Calculated properties

## Cu6GeWS8 in P63mc
DFT-r2SCAN results
ΔE(VB1–VB2): 0.00 eV

## ThSF2 in Pmmn
DFT-r2SCAN results
mean atomic volume: 16 Å3/atom